crystal & symmetry & system & theory & hole mass (harmonic mean over directions) [m_e] \\
\hline
W4S3Se5 & Pm & -1.6% biaxial strain in the (001) plane & MS2 & 0.883 \\